DFT results

| Crystal | Space group | System | Theory | Remark | Result |
|---|---|---|---|---|---|
| organosilicate glass (SiCOH) with CH2 as a quarter of its bridges (modelled as Si32C16O48H32) | - | reaction Si-C + HBr → Si-Br + H-C of one molecule with one Si-C bond, at one 1.87 Å bond picked for a low transition state, with the attacked Si bonded to 2 O and 2 C, and the leaving C to 2 H and 2 Si at angles of 109°, 110° and 111° to the bond, at the transition state | r2SCAN+rVV10 | the glass is a bond-switching model; the highest of 2 saddles | Bader charge of the attacked Si 2.94 e; Bader charge of the leaving C -0.71 e; Bader charge of the molecule's Br -0.76 e; Bader charge of the transferred H -0.08 e |
| SiO2(101) (α-cristobalite, 4.9 single silanols/nm²) | - | band of the Si-O stretch of OH bonded to Si (mixed with the motion of the slab's own bonds; bend of OH bonded to Ge; 6 modes per cell) at the reacting site before the step Ge-O-H* + HfCl4 → Ge-O-HfCl3* + HCl (earlier: GeCl4 binds at O-H and loses Cl as HCl, then H2O replaces the grafted group's Cl with OH, releasing HCl (three times)), in-plane cell area of 1.6 nm² | r2SCAN+rVV10 | such values missed their lab check in r2SCAN+rVV10 | harmonic wavenumber of the band's lowest mode 896 cm-1; harmonic wavenumber of the band's highest mode 954 cm-1; harmonic wavenumber (as seen by a field normal to the surface) 934 cm-1; harmonic wavenumber (as seen by a field parallel to the surface) 912 cm-1 |
| monolayer TiOBr2 in the NbOI2 structure | - | optimized from a polar starting geometry | PBEsol with spin-orbit coupling | not checked against measurements | valence band maximum relative to the vacuum above (at 0.09 of the way from Γ to Y) -6.647 eV; conduction band minimum relative to the vacuum above (at Γ) -5.384 eV |
| a (001) superlattice of perovskite SrTiO3 and SrZrO3 | - | 3 and 1 cation planes in turn, stress-free, space group Pc, pseudocubic axes a ≤ b | LDA | the same calculation in r2SCAN+rVV10 missed its lab check; the cell is polar, so this may be a frozen ferroelectric's response; its symmetry isn't settled; omits the quantum motion that keeps real SrTiO3 non-polar | soft-mode frequency along a -12 cm-1; soft-mode frequency along b -12 cm-1; soft-mode frequency along c 87 cm-1; soft-mode share of the ionic permittivity along a 0.73; soft-mode share of the ionic permittivity along b 0.73; soft-mode share of the ionic permittivity along c 0.18 |
| SiH3SiH2SiH2 adsorbed on Ru/Si-terminated CsCl-type RuSi(110) precovered with 14.4 Si per nm² | - | 0.97 nm² cell | rev-vdW-DF2 | this method missed its lab check on clean surfaces; the surface itself rearranges | formation energy (against SiH4(g) and H2(g)) -0.57 eV |
| Al3Ir | P63/mmc | free-standing 0.63 nm diameter [0001] nanowire, 16 atoms per repeat, as Al12Ir4, 300 K, current along the wire | RPBE on rescaled r2SCAN geometries | not checked against measurements; partly reconstructed from the ideal cut | ballistic conductance (Fermi level shifted by -0.2 eV) 2.33 G₀; ballistic conductance (Fermi level shifted by -0.1 eV) 2.63 G₀; ballistic conductance (Fermi level shifted by +0.1 eV) 2.56 G₀; ballistic conductance (Fermi level shifted by +0.2 eV) 1.77 G₀ |
| polar orthorhombic (Pca21) HfO2 with Y on 6.25% of the cation sites and Ta on 6.25% of the cation sites | - | uniform cation-plane-crossing switching path through Pbcm (oxygen crosses), (001) film, ε_biax = +2%, one quasirandom Hf28Y2Ta2O64 cell | HSE06 on r2SCAN+rVV10 geometries | - | calculated band gap (at the transition state) 5.1 eV |
| hydroxylated monoclinic ZrO2(-111), with 4.5 bridging OH per nm² | - | surface Zr atom (bonded to 6 O, and to F of the adsorbate; 1.5 Å below the adsorbate-free surface's top heavy atom) beside intact adsorbed ClF3, coverage 0.75 per nm² | r2SCAN ΔSCF on r2SCAN+rVV10 geometries | its lab check passed, but had no case like this; at best metastable, as a reacted form is lower; less sure for a transition metal in a compound | core-level Zr 3d5/2 binding-energy shift (relative to the substrate's own line) -0.05 eV; initial-state part of the Zr 3d5/2 shift (relative to the substrate's own line) -0.20 eV; final-state (screening) part of the Zr 3d5/2 shift (relative to the substrate's own line) 0.15 eV |
| polar o-HfO2 with 6.25% of the cations replaced by Ba and 3.12% of the O sites left vacant as compensation | - | one Hf30Ba2O62 quasi-random supercell as a single-domain (001) film, equibiaxial strain of -2%, Voigt axes set with 1 on the long axis and 3 on the polarization vector counted from the fluorite structure | r2SCAN | not checked against measurements | elastic constant C11 411 GPa; elastic constant C22 346 GPa; elastic constant C33 377 GPa; elastic constant C23 130 GPa; elastic constant C13 126 GPa; elastic constant C12 168 GPa |
| CH on Se's site in free-standing monolayer PdSe2 (pentagonal) | - | - | HSE06 | a hybrid suits the metal reservoir poorly; not checked against measurements | formation energy when neutral (from graphite, H2 gas and solid Se) 3.25 eV |
| amorphous 4:2:3 indium-gallium-zinc oxide | - | O atom (neighbours Ga at 1.93 Å (which has 4 O), In at 2.10 Å (3 O), In at 2.10 Å (5 O), Zn at 2.30 Å (5 O); 3.19 Å from the defect) at an O vacancy holding one H (charge 0; as H on metal; the missing O was bonded to 3 In and 1 Zn; nearest metals In at 1.9 Å, In at 2.4 Å, Zn at 2.5 Å, In at 2.6 Å and Zn at 3.6 Å) | HSE06 on r2SCAN geometries | a learned potential made the glass; it may ionize in a larger cell; this form is never the stable one in HSE06 | net s spin on the atom (in its PAW sphere) 0.008 electrons; net p spin on the atom (in its PAW sphere) 0.049 electrons |
| single substitutional P impurity in the surface plane of Ru(10-11) | - | - | rev-vdW-DF2 | this method missed its lab check on pure metals | substitution energy (P taken from gaseous PH3 minus 3/2 H2, Ru returned to solid Ru) -2.13 eV; segregation energy (from the like site 4.4 Å deep, negative if this site is favored) -2.33 eV |
| amorphous 2:3:1 indium-gallium-zinc oxide | - | O atom (bonded to 1 In and 2 Ga; to 2 In and 1 Ga without the defect; 3.81 Å from the defect) at an O vacancy (charge +2; the missing O was bonded to 1 In, 2 Ga and 1 Zn; nearest metals Zn at 2.2 Å, Ga at 2.3 Å, Ga at 2.3 Å, In at 2.5 Å and Ga at 3.3 Å) | HSE06 on r2SCAN geometries | such values missed their lab check; a learned potential made the glass; includes a lasting rearrangement of the glass | quadrupole coupling C_Q of ¹⁷O -3.00 MHz |
| reactant complex of the gas-phase abstraction Ta((CH3)3CN)(N(CH3)2)3 + CH3 → Ta(CH3C(CH2)(CH3)N)(N(CH3)2)3 + CH4 | - | spin doublet | ωB97X-D3(BJ) | - | entropy at 298 K and 1 bar relative to the separated reactants -90.9 J/(mol K); total Hirshfeld charge on the first reactant's atoms -0.01 e; net spin population on the first reactant's atoms 0.04 |
| solid Zn(C17H32N3)2 (C17H32N3 has SMILES CCN(CC)C(=NC1CCCCC1)[N-]C1CCCCC1) | - | molecular crystal, space group P21/c, Z = 4 in the primitive cell | rev-vdW-DF2 | - | mean Zn-N bond length 2.036 Å; shortest intermolecular H-H contact 2.11 Å; shortest intermolecular C-H contact 2.71 Å; shortest intermolecular C-C contact 3.54 Å |
| reaction TiCp2* + H* → Ti(Cp)* + CpH* on Si/Ti-terminated Ti5Si3(0001) | - | - | harmonic transition-state theory on RPBE//rev-vdW-DF2 | the program warned about an electronic state; the saddle is only one stage's, and another may be higher; a much lower path may exist; DFT didn't follow the whole path | log10 of the forward rate constant in s⁻¹ (200 °C, per site at unit coverages) -7.9; log10 of the forward rate constant in s⁻¹ (300 °C, per site at unit coverages) -4.2; log10 of the forward rate constant in s⁻¹ (400 °C, per site at unit coverages) -1.7; log10 of the backward rate constant in s⁻¹ (300 °C, per site at unit coverages) 1.6 |
| atomic C adsorbed on Al-terminated γ-TiAl(110) precovered with 13.9 N per nm² | - | in-plane cell area 1.37 nm² | rev-vdW-DF2 | the surface itself rearranges; the layer rearranges into a higher form than its reference, and a lower one may exist; the layer has a lower arrangement that the search missed; may include a further rebuilding of the surface | work function change on adsorption -0.09 eV; highest harmonic wavenumber of the adsorbate 680 cm-1 |
| breaking of the silicon–germanium bond of Si(OH)3-GeH3, a cluster mimicking SiGe, by the F⁻ anion with the NH4⁺ cation in water | - | 3 additional explicit water molecules, 1 M preassociated etchant, associative pathway | r2SCAN-D4/SMD//B3LYP-D4 | this method missed its lab check | Gibbs energy of the product complex relative to the separated reactants (25 °C) -79.5 kJ/mol |
| mono(dimethylamino)silane on bare InAs(110) | - | adsorbed as the whole molecule, 0.64 per square nanometre | RPBE-D3//r2SCAN+rVV10 | the same calculation in r2SCAN+rVV10 missed its lab check | adsorption energy (negative if bound) -0.72 eV |
| a-InZnO (In:Zn = 1:3) | - | O atom (bonded to 1 In and 3 Zn; 2.78 Å from the defect) at an O vacancy holding one H (charge -1; as H on metal; the missing O was bonded to 1 In and 3 Zn; nearest metals Zn at 1.5 Å, Zn at 1.9 Å, In at 2.2 Å, Zn at 2.7 Å and Zn at 2.9 Å) | HSE06 on r2SCAN geometries | such values missed their lab check; a learned potential made the glass; it may ionize in a larger cell; metals trap two of the electrons, and in HSE06 such forms are almost never as stable as charge +1 | quadrupole coupling C_Q of ¹⁷O -2.48 MHz |
| glassy LaAlO3 | - | reaction Al-O + CH3OH → Al-OCH3 + H-O of one molecule with one Al-O bond, at one 1.78 Å bond picked for a low transition state and for a low product, with the attacked Al bonded to 4 O, and the leaving O to 3 Al and 1 La at angles of 91°, 92° and 175° to the bond | PBE0-D3(BJ) on r2SCAN+rVV10 geometries | a learned potential made the glass | calculated gap of the cell at Γ (before the molecule comes) 6.04 eV; calculated gap of the cell at Γ (with the molecule beside it, before it reacts) 6.09 eV |
| aminated (001)-oriented monoclinic HfO2 with surface densities of 3.8 nm⁻² for bridging NH2 and 3.8 nm⁻² for bridging OH | - | surface N atom (bonded to 2 H and Hf, and to O of the adsorbate; 0.6 Å above the adsorbate-free surface's top heavy atom) beside adsorbed atomic O, θ = 0.95 nm⁻² | PBEsol ΔSCF on r2SCAN+rVV10 geometries | its lab check passed, but had no case like this; the surface is metastable, as it has a lower form; at best metastable, as a reacted form is lower; a bond of the surface opens | core-level N 1s binding energy (from the vacuum level of the adsorbate-free surface, calibrated to one measured line) 405.34 eV |
| ZnTe | F-43m | P_Te–V_Zn complex, most stable geometry for each charge state | r2SCAN | the pair may not be bound; not checked against measurements | transition level above valence band (-2/-3) 1.36 eV; pressure coefficient of the transition level's height above the valence band (-2/-3) -25 meV/GPa; pressure coefficient of the transition level's depth below the conduction band (-2/-3) 126 meV/GPa |
| ordered In0.75Al0.25As | P-43m | Cd_Al center, alloy with ordered site occupancies | r2SCAN+rVV10 | - | Bader charge of the Cd atom (defect charge -1) 0.54 e |
| surface dissociation step CH2NC* + * → CHNC* + H* on Al/Ru-terminated RuAl(110) | - | - | r2SCAN+rVV10//rev-vdW-DF2 | not checked against measurements; the slab's lower magnetic state isn't used | reaction energy (each species adsorbed separately) -0.30 eV |
| gas-phase reaction TaF5 + CH3SH → Ta(CH3S)F4 + HF | - | - | collision-limit rate theory on ωB97M-V//ωB97X-D3(BJ) | this method missed its lab check on rates; no saddle was found, and the real rate may be far lower | log10 of an upper bound on the rate constant in cm³ molecule⁻¹ s⁻¹ (100 °C, high-pressure limit) -19.3; log10 of an upper bound on the rate constant in cm³ molecule⁻¹ s⁻¹ (200 °C, high-pressure limit) -17.3; log10 of an upper bound on the rate constant in cm³ molecule⁻¹ s⁻¹ (300 °C, high-pressure limit) -16.0; log10 of an upper bound on the rate constant in cm³ molecule⁻¹ s⁻¹ (400 °C, high-pressure limit) -15.0 |
| zinc-blende InP | - | interstitial Cl (Cl_i) diffusion, path: the lowest for long-range travel, charge -1 | PBEsol | the same calculation in r2SCAN missed its lab check | migration volume (positive if pressure raises the barrier) 3.0 Å³; slope of the migration barrier with tensile biaxial strain in the (001) plane (minimum over orientations) -27 meV/%; slope of the migration barrier with tensile biaxial strain in the (001) plane (maximum over orientations) -3 meV/%; slope of the migration barrier with tensile strain under uniaxial stress along [110] (minimum over orientations) -35 meV/%; slope of the migration barrier with tensile strain under uniaxial stress along [110] (maximum over orientations) 26 meV/% |
| the aqueous cleavage of the Si-O bond of Si(OSiH3)(OH)2-OSiH3 (a cluster model of SiO2) by F⁻ | - | 1 further explicit water, etchant at 1 mol/L, associative path | ωB97M-V/SMD//B3LYP-D4 | this method missed its lab check; with so few waters the barrier may be far off | gas-phase electronic part of the Gibbs energy barrier at 25 °C 3.8 kJ/mol; continuum solvation part of the Gibbs energy barrier at 25 °C 30.9 kJ/mol; zero-point part of the Gibbs energy barrier at 25 °C 2.5 kJ/mol; thermal enthalpy part of the Gibbs energy barrier at 25 °C -3.6 kJ/mol; entropic (-TΔS) part of the Gibbs energy barrier at 25 °C 12.2 kJ/mol |
| polar o-Hf0.75Zr0.25O2 with 12.5% of the cations replaced by Ga and 3.12% of the O sites left vacant as compensation | - | no applied stress, one SQS realization with cell contents Hf21Zr7Ga4O62 | r2SCAN+rVV10 | - | volume per cation site 33.15 Å³; mean polar displacement of the anions from their fluorite sites 0.235 Å |
| 4H-SiC | - | Ti_Si–F_i complex, 4H polytype, charge 0, spin 1/2, on the quasi-cubic site of Si, about Cs symmetry, nucleus: F with 1 C at 1.43 Å and 1 Ti at 1.87 Å, part of the defect, 1.87 Å from the atom with the most spin | r2SCAN on HSE06 geometries | this charge is never the stable one; rough, as it's sensitive to the k-mesh; in a test radical the isotropic part was over 25% off the all-electron value | isotropic ¹⁹F hyperfine coupling a 50.8 MHz; axial ¹⁹F hyperfine coupling b (A∥ = a + 2b) 6.27 MHz |
| dissociation of adsorbed COOH into adsorbed COH and O on Rh(100) | - | - | harmonic transition-state theory on rev-vdW-DF2 | this method missed its lab check on barriers | log10 of the forward rate constant in s⁻¹ (200 °C) 2.7; log10 of the forward rate constant in s⁻¹ (300 °C) 4.6; log10 of the forward rate constant in s⁻¹ (400 °C) 5.9; log10 of the backward rate constant in s⁻¹ (300 °C, per site at unit coverages) 3.0 |
| initially bare Al(110), then modified (added Cl: 1.1 per nm²) | - | recoil ejection of AlCl from the surface, kick along the outward normal to the group fragment of 1 Al and 1 Cl as a whole, which has 7 Al-Al bonds to the surface and whose Al lies 2.15 Å below the highest atom, 0.90 nm² cell at 0 K | r2SCAN+rVV10 on r2SCAN geometries | the same calculation in r2SCAN missed its lab check on differences between elements' cohesive energies | frozen-atom removal energy (to take neutral fragment of 1 Al and 1 Cl far away with every atom frozen) 2.64 eV |